Computed values

formula, symmetry, system, method, remark, result
BiSc2S, #166, -, HISS, -, calculated band gap 0.00 eV
Au4TiMg, -, "thin (010)-oriented layer, ~9 Å thick ({001} of the parent tetragonal lattice), outermost Au replaced by Cu", DFT (PBEsol), -, density of states within about 0.2 eV of the Fermi level 0.764 states/eV per atom; spin polarisation near the Fermi level 26.98 %; largest spin moment on one atom 0.731 μB
In2Mg2Ca2Ba, #166, "lead incorporated on the indium sublattice (Pb_In), 1 out of 8", hybrid DFT (HSE06), doubtful: it includes the strain energy of another functional's geometry, substitution energy -0.51 eV
LiBi, P4/mmm, "Ge substituting for Bi, 1 in 16", DFT (PBEsol), -, density of states within about 0.4 eV of the Fermi level 0.335 states/eV per atom